First-principles data

| Formula | Space group | Theory | Remark | Energy relative to the I41md phase [meV atom⁻¹] |
|---|---|---|---|---|
| NbP | P-6m2 | r²SCAN | doubtful: it includes the strain energy of another functional's geometry | 8.24 |